* MgBeSn₂P₄ (I4̄): AMSET without the carriers' screening of phonons (r2SCAN's bands fitted to HSE06's, with spin-orbit coupling) relative contribution of polar optical phonons to electron scattering in the pure crystal at 600 K 91 %, AMSET peak σS² along the most favourable axis divided by σS² along the least favourable axis at equal n-type doping and 600 K 3.5, AMSET power factor at 600 K and optimal electron doping along the most favourable axis 54.6 μW/(cm K²), electrical conductivity σ calculated with AMSET for 10¹⁹ cm⁻³ electron doping at 600 K 90 S/cm, electron mobility at n = 10¹⁹ cm⁻³ and 600 K (AMSET) 56 cm² V⁻¹ s⁻¹